First-principles data

r2SCAN+rVV10 gives GaCl3 adsorbed on amorphous HfO2 with 6.7 OH per nm² (coverage 0.84 per nm², intact) (remark: one small patch, and a learned potential made the glass; a bond of the surface opens) a shortest bond from adsorbate Cl to surface Hf of 3.05 Å, a shortest bond from adsorbate Ga to surface O of 1.84 Å, a shortest hydrogen bond (O-H···Cl, from the surface's H to the acceptor) of 2.14 Å and a largest change in Ga-Cl bond length on adsorption of 0.114 Å.